formula, system, method, remark, lower limit of log10 r_uptake(Mo(110)) − log10 r_uptake(Si3N4) at 550 °C, "upper bound for the uptake rate on Mo(110) relative to that on Si3N4, as log10, at 550 °C"
bare Mo(110) versus amorphous Si3N4 with 4.3 NH2 and 4.3 NH per nm², "initial uptake of MoCl5 after the inhibitor methanesulfonic acid (100 Pa; a layer with a one-molecule gap in each cell wherever it stays), precursor at 10 Pa", transition-state theory on optB88-vdW//r²SCAN+rVV10 (no better than guessing on published processes), "r2SCAN+rVV10 missed its lab check on sticking probabilities; first steps on ideal surfaces, not a film's selectivity; one patch of a glass that a learned potential made; the limits are for a further step that takes 1 s or no time; the slab has a lower form; this approach missed its lab check on selectivity; uptake on Mo(110) is rough; uptake on Si3N4 is rough", -5.2, 3.8